formula	case	functional	remark	result
a-InGaZnO₄ (low density, 5.53 g/cc)	O atom (bonded to 1 In, 1 Ga and 2 Zn; 2.61 Å from the defect) at an O vacancy holding one H (charge -1; as H on metal; the missing O was bonded to 2 In and 1 Ga; nearest metals In at 1.9 Å, Ga at 1.9 Å, In at 2.1 Å, Zn at 3.9 Å and Zn at 3.9 Å)	LAK on r2SCAN geometries	such values missed their lab check; a learned potential made the glass; metals trap two of the electrons, and in HSE06 such forms are almost never as stable as charge +1	oxygen-17 quadrupolar coupling C_Q 2.17 MHz
a-In–Ga–Zn–O with cation ratio In:Ga:Zn = 4:2:3	O atom (bonded to 2 In and 1 Zn at 1.89 to 2.05 Å) (the lower in coupling of 2 such), pristine, quenched model 3	r2SCAN with semicore states	such values missed their lab check; a learned potential made the glass	oxygen-17 quadrupolar coupling C_Q -5.26 MHz
a-In–Ga–Zn–O with cation ratio In:Ga:Zn = 1:2:1	O atom (bonded to 1 In, 2 Ga and 1 Zn; 2.51 Å from the defect) at an O vacancy holding one H (charge -1; as H on metal; the missing O was bonded to 1 Ga and 3 Zn; nearest metals Zn at 1.7 Å, Zn at 1.8 Å, Zn at 2.3 Å, Ga at 2.8 Å and In at 3.5 Å)	HSE06 on r2SCAN geometries	such values missed their lab check; a learned potential made the glass; metals trap two of the electrons, and in HSE06 such forms are almost never as stable as charge +1; the sign means little, as η is near 1	oxygen-17 quadrupolar coupling C_Q 2.44 MHz
amorphous In-Ga-Zn oxide (In:Ga:Zn = 10:1:1)	O atom (bonded to 4 In at 2.12 to 2.26 Å), defect-free, quenched sample 4	r2SCAN with semicore states	such values missed their lab check; a learned potential made the glass	oxygen-17 quadrupolar coupling C_Q 1.42 MHz
amorphous-phase Ga₂O₃	O atom (bonded to 3 Ga; to 4 Ga without the defect; 3.78 Å from the defect) at an O vacancy holding two H (charge 0; as two H on metals; the missing O was bonded to 3 Ga; nearest metals Ga at 1.8 Å, Ga at 1.8 Å, Ga at 2.5 Å, Ga at 3.1 Å and Ga at 3.5 Å)	HSE06 on r2SCAN geometries	such values missed their lab check; a learned potential made the glass; the sign means little, as η is near 1	oxygen-17 quadrupolar coupling C_Q -3.03 MHz
amorphous In-Ga oxide (In:Ga = 1:1)	O atom (bonded to 1 In and 2 Ga; 1.95 Å from the defect) at interstitial H (charge +1; as a hydroxyl; nearest metals Ga at 2.4 Å, In at 2.7 Å, Ga at 3.0 Å, Ga at 3.0 Å and In at 3.1 Å)	DFT (r2SCAN)	such values missed their lab check; a learned potential made the glass	oxygen-17 quadrupolar coupling C_Q 4.65 MHz; EFG asymmetry parameter η 0.44
a-In–Ga–Zn–O with cation ratio In:Ga:Zn = 2:1:1	O atom (bonded to 2 In, 1 Ga and 1 Zn; 3.07 Å from the defect) at interstitial H (charge -1; as H on metal; nearest metals In at 1.8 Å, In at 1.9 Å, Ga at 2.8 Å, In at 3.4 Å and Ga at 3.5 Å)	HSE06 on r2SCAN geometries	such values missed their lab check; a learned potential made the glass; usually not the lowest form at this charge	oxygen-17 quadrupolar coupling C_Q 2.67 MHz
a-In–Ga–Zn–O with cation ratio In:Ga:Zn = 1:1:2	O atom (bonded to 2 In and 2 Zn; 3.79 Å from the defect) at interstitial H (charge -1; as a hydroxyl; nearest metals Zn at 2.4 Å, Zn at 2.5 Å, In at 2.7 Å, Zn at 2.8 Å and Zn at 3.3 Å)	HSE06 on r2SCAN geometries	such values missed their lab check; a learned potential made the glass; metals trap two of the electrons, and in HSE06 such forms are almost never as stable as charge +1; includes a lasting rearrangement of the glass	oxygen-17 quadrupolar coupling C_Q 1.97 MHz
amorphous In-Ga-Zn oxide (In:Ga:Zn = 1:3:2)	O atom (bonded to 1 In and 2 Ga; 3.21 Å from the defect) at an O vacancy holding one H (charge -1; as H on metal; the missing O was bonded to 2 Ga and 1 Zn; nearest metals Zn at 1.9 Å, Ga at 2.0 Å, Ga at 2.7 Å, Ga at 3.2 Å and In at 3.4 Å)	LAK on r2SCAN geometries	such values missed their lab check; a learned potential made the glass; metals trap two of the electrons, and in HSE06 such forms are almost never as stable as charge +1	oxygen-17 quadrupolar coupling C_Q 4.93 MHz
amorphous In-Zn-O with In:Zn = 5:1	O atom (bonded to 3 In and 1 Zn at 1.97 to 2.39 Å), pristine, quenched model 1	DFT (r2SCAN)	such values missed their lab check; a learned potential made the glass	oxygen-17 quadrupolar coupling C_Q -2.62 MHz; EFG asymmetry parameter η 0.75
a-In–Ga–Zn–O with cation ratio In:Ga:Zn = 1:4:1	O atom (bonded to 1 In and 2 Ga; 3.75 Å from the defect) at interstitial H (charge -1; as H on metal; nearest metals In at 1.9 Å, In at 2.0 Å, Zn at 2.8 Å, In at 2.9 Å and Ga at 3.2 Å)	DFT (r2SCAN)	such values missed their lab check; a learned potential made the glass; usually not the lowest form at this charge	oxygen-17 quadrupolar coupling C_Q 4.95 MHz; EFG asymmetry parameter η 0.63
amorphous In-Zn-O with In:Zn = 1:1	O atom (bonded to 3 In and 1 Zn at 2.12 to 2.32 Å), pristine, quenched model 4	r2SCAN with semicore states	such values missed their lab check; a learned potential made the glass	oxygen-17 quadrupolar coupling C_Q 2.98 MHz
amorphous In-Zn oxide (In:Zn = 1:3)	O atom (bonded to 1 In and 3 Zn at 1.93 to 2.17 Å), defect-free, quenched sample 2	DFT (r2SCAN)	such values missed their lab check; a learned potential made the glass; the sign means little, as η is near 1	oxygen-17 quadrupolar coupling C_Q -3.22 MHz; EFG asymmetry parameter η 0.90
a-In–Ga–Zn–O with cation ratio In:Ga:Zn = 3:1:1	O atom (bonded to 4 In; 3.82 Å from the defect) at interstitial H (charge +1; as a hydroxyl; nearest metals In at 2.4 Å, In at 2.5 Å, In at 2.6 Å, Ga at 3.1 Å and In at 3.1 Å)	HSE06 on r2SCAN geometries	such values missed their lab check; a learned potential made the glass	oxygen-17 quadrupolar coupling C_Q 2.74 MHz
amorphous In-Ga-Zn oxide (In:Ga:Zn = 2:1:3)	O atom (bonded to 1 In and 2 Zn; 2.94 Å from the defect) at interstitial H (charge -1; as H on metal; nearest metals Ga at 1.7 Å, Zn at 2.0 Å, Zn at 2.4 Å, Zn at 2.8 Å and Zn at 3.2 Å)	HSE06 on r2SCAN geometries	such values missed their lab check; a learned potential made the glass; usually not the lowest form at this charge	oxygen-17 quadrupolar coupling C_Q 4.66 MHz
amorphous In-Ga-O with In:Ga = 1:5	O atom (bonded to 1 In and 2 Ga; 1.58 Å from the defect) at interstitial H (charge -1; as a hydroxyl; nearest metals Ga at 2.3 Å, Ga at 2.4 Å, In at 2.6 Å, Ga at 2.8 Å and Ga at 3.0 Å)	HSE06 on r2SCAN geometries	such values missed their lab check; a learned potential made the glass; metals trap two of the electrons, and in HSE06 such forms are almost never as stable as charge +1	oxygen-17 quadrupolar coupling C_Q 3.52 MHz
a-In–Ga–Zn–O with cation ratio In:Ga:Zn = 2:1:2	O atom (bonded to 2 In and 1 Zn; 3.54 Å from the defect) at interstitial H (charge -1; as H on metal; nearest metals Zn at 1.8 Å, In at 1.8 Å, Zn at 3.0 Å, Ga at 3.0 Å and In at 3.0 Å)	HSE06 on r2SCAN geometries	such values missed their lab check; a learned potential made the glass; usually not the lowest form at this charge; includes a lasting rearrangement of the glass	oxygen-17 quadrupolar coupling C_Q 6.27 MHz
amorphous In-Ga-Zn oxide (In:Ga:Zn = 4:1:1)	O atom (bonded to 3 In and 1 Ga at 1.96 to 2.28 Å), defect-free, quenched sample 3	HSE06 on r2SCAN geometries	such values missed their lab check; a learned potential made the glass	oxygen-17 quadrupolar coupling C_Q -1.64 MHz
amorphous Ga-Zn oxide (Ga:Zn = 1:5)	O atom (bonded to 1 Ga and 2 Zn; 3.39 Å from the defect) at an O vacancy holding one H (charge -1; as H on metal; the missing O was bonded to 4 Zn; nearest metals Zn at 1.4 Å, Zn at 1.6 Å, Zn at 1.8 Å, Zn at 2.2 Å and Zn at 3.6 Å)	LAK on r2SCAN geometries	such values missed their lab check; a learned potential made the glass; metals trap two of the electrons, and in HSE06 such forms are almost never as stable as charge +1	oxygen-17 quadrupolar coupling C_Q 3.99 MHz
amorphous Ga-Zn-O with Ga:Zn = 1:2	O atom (bonded to 4 Zn; 3.56 Å from the defect) at an O vacancy holding one H (charge -1; as H on metal; the missing O was bonded to 2 Ga and 1 Zn; nearest metals Zn at 1.6 Å, Ga at 1.8 Å, Zn at 3.0 Å, Ga at 3.2 Å and Zn at 3.3 Å)	HSE06 on r2SCAN geometries	such values missed their lab check; a learned potential made the glass; metals trap two of the electrons, and in HSE06 such forms are almost never as stable as charge +1	oxygen-17 quadrupolar coupling C_Q 4.75 MHz
amorphous In-Ga-O with In:Ga = 3:1	O atom (bonded to 2 In and 1 Ga at 1.82 to 2.15 Å), pristine, quenched model 1	LAK on r2SCAN geometries	such values missed their lab check; a learned potential made the glass; the sign means little, as η is near 1	oxygen-17 quadrupolar coupling C_Q -4.04 MHz
amorphous In-Ga-Zn oxide (In:Ga:Zn = 2:3:1)	O atom (bonded to 2 In, 1 Ga and 1 Zn; to 1 In, 1 Ga and 1 Zn without the defect; 3.67 Å from the defect) at an O vacancy (charge +2; the missing O was bonded to 1 In, 2 Ga and 1 Zn; nearest metals Ga at 1.9 Å, Ga at 2.2 Å, Zn at 2.3 Å, In at 2.7 Å and Ga at 3.0 Å)	HSE06 on r2SCAN geometries	such values missed their lab check; a learned potential made the glass	oxygen-17 quadrupolar coupling C_Q 4.33 MHz
amorphous Ga-Zn-O with Ga:Zn = 1:1	O atom (bonded to 1 Ga and 2 Zn; 2.99 Å from the defect) (the lower in coupling of 2 such) at an O vacancy holding one H (charge -1; as H on metal; the missing O was bonded to 2 Ga and 2 Zn; nearest metals Zn at 1.9 Å, Ga at 2.1 Å, Ga at 2.1 Å, Zn at 2.2 Å and Zn at 3.2 Å)	HSE06 on r2SCAN geometries	such values missed their lab check; a learned potential made the glass; metals trap two of the electrons, and in HSE06 such forms are almost never as stable as charge +1; the sign means little, as η is near 1	oxygen-17 quadrupolar coupling C_Q -4.86 MHz
amorphous In-Zn-O with In:Zn = 1:2	O atom (bonded to 1 In and 3 Zn; 3.22 Å from the defect) at interstitial H (charge -1; as a hydroxyl; nearest metals Zn at 2.5 Å, Zn at 2.5 Å, In at 2.5 Å, Zn at 2.6 Å and Zn at 2.8 Å)	DFT (r2SCAN)	such values missed their lab check; a learned potential made the glass; metals trap two of the electrons, and in HSE06 such forms are almost never as stable as charge +1	oxygen-17 quadrupolar coupling C_Q -1.60 MHz; EFG asymmetry parameter η 0.81
a-In–Ga–Zn–O with cation ratio In:Ga:Zn = 2:2:1	O atom (bonded to 1 In and 2 Ga; 2.80 Å from the defect) at interstitial H (charge -1; as H on metal; nearest metals Zn at 1.8 Å, In at 1.8 Å, Ga at 2.5 Å, Ga at 3.1 Å and In at 3.2 Å)	HSE06 on r2SCAN geometries	such values missed their lab check; a learned potential made the glass; usually not the lowest form at this charge	oxygen-17 quadrupolar coupling C_Q 5.91 MHz
a-In–Ga–Zn–O with cation ratio In:Ga:Zn = 3:1:2	O atom (bonded to 2 In and 2 Zn at 1.96 to 2.14 Å), pristine, quenched model 5	r2SCAN with semicore states	such values missed their lab check; a learned potential made the glass	oxygen-17 quadrupolar coupling C_Q -2.27 MHz
amorphous In-Ga-Zn oxide (In:Ga:Zn = 5:1:3)	O atom (bonded to 2 In and 2 Zn; 3.28 Å from the defect) at an O vacancy holding one H (charge +1; as H on metal; the missing O was bonded to 2 In and 2 Zn; nearest metals Zn at 1.7 Å, In at 2.5 Å, In at 2.7 Å, Zn at 2.8 Å and Ga at 3.1 Å)	LAK on r2SCAN geometries	such values missed their lab check; a learned potential made the glass; includes a lasting rearrangement of the glass	oxygen-17 quadrupolar coupling C_Q 3.00 MHz
a-In–Ga–Zn–O with cation ratio In:Ga:Zn = 1:3:6	O atom (bonded to 2 Ga and 1 Zn; to 3 Ga and 1 Zn without the defect; 2.23 Å from the defect) at an O vacancy holding one H (charge +1; as H on metal; the missing O was bonded to 2 Ga and 1 Zn; nearest metals Ga at 1.8 Å, Zn at 2.3 Å, Ga at 2.3 Å, Zn at 3.1 Å and Ga at 3.1 Å)	DFT (r2SCAN)	such values missed their lab check; a learned potential made the glass	oxygen-17 quadrupolar coupling C_Q 4.33 MHz; EFG asymmetry parameter η 0.37
amorphous Ga-Zn oxide (Ga:Zn = 5:1)	O atom (of a hydroxyl; neighbours Ga at 1.96 Å (which has 5 O), Ga at 2.02 Å (5 O), Ga at 2.30 Å (5 O); H at 0.974 Å; 0.97 Å from the defect) at interstitial H (charge -1; as a hydroxyl; nearest metals Ga at 2.5 Å, Ga at 2.6 Å, Ga at 2.6 Å, Ga at 2.7 Å and Ga at 2.8 Å)	LAK on r2SCAN geometries	such values missed their lab check; a learned potential made the glass; metals trap two of the electrons, and in HSE06 such forms are almost never as stable as charge +1	oxygen-17 quadrupolar coupling C_Q -7.13 MHz; EFG asymmetry parameter η 0.32